{"compound": "InGaZnO₄ in a low-density amorphous state at 5.53 g/cm³", "system": "O atom (bonded to 1 In, 1 Ga and 1 Zn at 1.85 to 2.10 Å), defect-free, melt-quenched sample 3", "method": "LAK on r²SCAN geometries", "remark": "such values missed their lab check; a learned potential made the glass", "quadrupole coupling C_Q of ¹⁷O [MHz]": 5.05}